Simulation summary

[PBEsol] ScAlN2 in #47: bulk modulus = 232 GPa
[AM05] KTlPbI4 in #8: bulk modulus = 11 GPa
[SevenNet-l3i5 (machine-learned potential)] GdYMn2Fe2Si4 in C222: bulk modulus = 129 GPa
[PBEsol] Sr4O2IBr3 in Cm: bulk modulus = 33 GPa
[GAM] SrCa2Te3 in #164: bulk modulus = 31 GPa
[PET-MAD-S 1.6 (machine-learned potential)] CsBeAs in #194: bulk modulus = 38 GPa
[MACE-MPA-0 (machine-learned potential)] Ba3GaO in #221: bulk modulus = 31 GPa
[PBEsol] CdZnSi2Sb4 in #82: bulk modulus = 54 GPa
[PET-OMat-S (machine-learned potential)] MgTi2Rh3 in #123: bulk modulus = 140 GPa
[PET-OMAD-S (machine-learned potential)] Ta2Sn in #139: bulk modulus = 173 GPa
[PBEsol] Hf5Zr3S4 in #8: bulk modulus = 139 GPa
[PET-MAD-S 1.6 (machine-learned potential)] Cs2AlBr5 in P4/mmm: bulk modulus = 11 GPa